Computed values

r2SCAN+rVV10 gives the Pd(001)/Sr-terminated SrHfO3(101) (orthorhombic perovskite type) interface (remark: this method failed a lab check: a work of adhesion's change between two substrates) a work of separation (WoS) of 1.30 J/m^2, a work of adhesion Wad (at most 2γ_metal) of 1.30 J/m^2 and an angle of contact of 112 degrees. a dielectric-dependent hybrid with spin–orbit coupling gives the β-Al0.5In0.25Ga1.25O3–β-Al1.25In0.5Ga0.25O3 heterointerface on β-Ga2O3(−201) (remark: this method failed a lab check: barrier for holes) a valence band lineup (β-Al0.5In0.25Ga1.25O3 measured from β-Al1.25In0.5Ga0.25O3) of 0.0368 eV. r2SCAN+rVV10 with HSE06 band edges predicts that PtTe2 monolayer supported on VN(100) (remark: this method failed a lab check: a barrier's change between two contacts, against spectra) has a ΦBn of 0.518 eV and a ΦBp of 0.134 eV. r2SCAN+rVV10 gives a film of I4/m Nb5Se4(100) on Fm-3m NaCl(100), coincidence cell 3 (remark: this method failed a lab check: work of separation) a work of interfacial separation of 0.132 J/m^2. r2SCAN+rVV10 predicts that a film of C2/c Lu2SiO5(10-1) on F-43m GaSb(110) has a work of interfacial separation of 0.338 J/m^2, a shortest distance across the interface of 2.04 Å and an interface dipole Δ of -0.331 eV. r2SCAN predicts that the a-SiO2/a-HfO2 interface with Bi–Th oxide interlayer (cation ratio 75:25) (remark: a learned potential made the glass) has a change in threshold voltage of -0.613 V, a Δt (thickness added to the stack) of 3.16 Å and an energy per cation with respect to the bulk crystalline oxide of -0.107 eV. r2SCAN+rVV10 predicts that Fm-3m Cu(111) on P6/mmm SrPd5(0001) has a work of interfacial separation of 3.37 J/m^2, a shortest distance across the interface of 2.42 Å and a contact potential difference Φ(Cu) − Φ(SrPd5) of -0.274 eV. r2SCAN gives a (132)-oriented TiRu6Si5 surface (Cmmm, No. 65) a vacuum work function of 4.86 eV. r2SCAN predicts that KY4CoNi2C9 (Pmn21, No. 31) has a total magnetic moment per atom of 0.00 μB per atom. r2SCAN+rVV10 predicts that Ta2Ni2RuSi (Cmcm, No. 63) (partner: Al(111)) has an adhesion energy per unit area on Al(111) calculated with r2SCAN+rVV10 of 4.50 J/m^2 and a r2SCAN+rVV10 wetting ratio with Al(111) of 2.05. r2SCAN gives MgPt deposited on amorphous Al2O3 (remark: a learned potential made the glass) a work function of the metal surface exposed by separating the interface of 3.43 eV and an ideal work of separation with unrelaxed surfaces of 1.95 J/m^2. r2SCAN+rVV10 gives a film of Im-3m Mo(110) on Fm-3m BaF2(111), coincidence cell 2 a shortest distance across the interface of 2.30 Å and an interface dipole Δ of 2.44 eV.